Within r2SCAN-D4/SMD//B3LYP-D4, Ti–O bond rupture upon OH⁻ attack on the Ti-silicate model compound Ti(OSiH$_3$)$_2$(OH)-OSiH$_3$ in aqueous media (1 M etchant, +3 explicit H2O, hydrolytic cleavage) (remark: this method missed its lab check; includes the metal's uptake of water; the metal may hold too few waters; forms with a further bridge, which can be much lower, were left out) is found to have a Gibbs free energy of the reactant complex relative to the separated reactants at 25 °C of -29.7 kJ/mol, a transition-state Gibbs energy with respect to the separated reactants (Ti–O scission, 25 °C) of -1.2 kJ/mol and a ΔG$_{PC}$ relative to isolated reactants (T = 25 °C) of -19.2 kJ/mol.

Within LC-ωPBE-D3(BJ)/SMD//B3LYP-D4, HF-mediated Ga–P bond scission in the GaP model cluster Ga(OH)$_2$(H$_2$O)-PH$_2$ in water (3 more waters included explicitly, 1 mol dm⁻³ etchant, proceeds directly with no adduct) (remark: this method missed its lab check; includes the metal's uptake of water; the metal may hold too few waters) is found to have a Gibbs free energy of the reactant complex relative to the separated reactants at 25 °C of -15.0 kJ/mol, a G$_{rel}$ of the first TS (H transfer) at 25 °C, referenced to the free reactants of 28.3 kJ/mol, a free energy of the intermediate with respect to the isolated reactants at 25 °C (bond unbroken, no new group on the metal center except water) of 2.2 kJ/mol, a Gibbs energy of the second transition state relative to the separated reactants (Ga-F forms, Ga-P breaks and H transfer, 25 °C) of 28.0 kJ/mol and a ΔG$_{PC}$ relative to isolated reactants (T = 25 °C) of -31.3 kJ/mol.